Calculated properties

an isolated pair of neutral H and W atoms, lowest electronic state found
functional: scalar-relativistic r²SCAN
energy separation of the two lowest-lying electronic configurations found at an internuclear distance of 0.6 Å: 0.30 eV
energy separation of the two lowest-lying electronic configurations found at an internuclear distance of 0.7 Å: 0.29 eV
energy separation of the two lowest-lying electronic configurations found at an internuclear distance of 0.8 Å: 0.37 eV
energy separation of the two lowest-lying electronic configurations found at an internuclear distance of 0.9 Å: 0.48 eV
energy separation of the two lowest-lying electronic configurations found at an internuclear distance of 1 Å: 0.60 eV
energy separation of the two lowest-lying electronic configurations found at an internuclear distance of 1.1 Å: 0.72 eV

an isolated pair of neutral Cu and Ga atoms, lowest electronic state found
functional: scalar-relativistic r²SCAN
energy separation of the two lowest-lying electronic configurations found at an internuclear distance of 0.3 Å: 0.30 eV
energy separation of the two lowest-lying electronic configurations found at an internuclear distance of 0.35 Å: 0.13 eV
energy separation of the two lowest-lying electronic configurations found at an internuclear distance of 0.4 Å: 0.55 eV
energy separation of the two lowest-lying electronic configurations found at an internuclear distance of 0.45 Å: 0.09 eV
energy separation of the two lowest-lying electronic configurations found at an internuclear distance of 0.5 Å: 0.41 eV
energy separation of the two lowest-lying electronic configurations found at an internuclear distance of 0.7 Å: 0.49 eV